DFT results

Formula & Symmetry & Case & Functional & Remark & Result \\
\hline
Ga₂InY₅ & Fmmm, #69 & mercury atom occupying an indium lattice site, substituted fraction x = 1/4 & MS-B86bl & doubtful: it includes the strain energy of another functional's geometry & substitutional energy 0.03 eV \\
Al₈Au & I4/mmm, #139 & (001) slab, film thickness 4.0 Å & DFT-LDA & - & N(E) within ~0.2 eV of EF 0.518 states/eV per atom \\
AgCrTe₂ & R3̄m, #166 & - & DFT (r2SCAN) & - & N(E) within ~0.2 eV of EF 0.073 states/eV per atom; spin polarisation near the Fermi level 87.04 %; highest spin magnetic moment among all atomic sites 3.259 μB \\
Al₃GaN₂Sb₂ & Cmm2, #35 & germanium atom occupying an antimony lattice site, substituted fraction x = 1/8 & hybrid DFT (HSE06) & - & substitutional energy 0.36 eV \\
wolframite-type NiMoO4 & P2/c & Re substituting for Mo, 1 in 4 & HISS & not the ground state & computed energy gap between occupied and unoccupied states 2.091 eV; total magnetic moment per cell 7 μB; highest spin magnetic moment among all atomic sites 1.772 μB \\
ordered ScTe₀.₂₅Se₀.₇₅ & Pmmm, #47 & - & HSEsol & - & N(E) within ~0.4 eV of EF 0.508 states/eV per atom \\
ordered Cd₀.₅Zn₀.₅O & Pna2₁, #33 & (010) slab, film thickness 10.3 Å & HSEsol & doubtful: it includes the strain energy of another functional's geometry & surface energy per unit area 0.98 J/m2 \\
MgPb₂SSe₂ & P3m1, #156 & (112̄0) slab, film thickness 10.2 Å & sX-LDA & - & E_vac − E_CBM 3.61 eV \\
Al₃Pd₂RhZr₃ & P6̄2m, #189 & (101̄0) slab, film thickness 12.4 Å & r2SCAN+rVV10 & - & work function φ 3.80 eV \\
SbY₂ & P4/nmm, #129 & (100) slab, film thickness 8.8 Å & HISS+SOC & - & computed band-gap energy 0.00 eV \\
CaCs₂F₄ & I4/mmm, #139 & - & hybrid DFT (HSE06) & - & volume per atom 21.9 Å3/atom \\
Ir₂MgRhY₃Zn₂ & Amm2, #38 & (010) slab, film thickness 6.2 Å & hybrid DFT (HSE06) & - & N(E) within ~0.2 eV of EF 0.469 states/eV per atom \\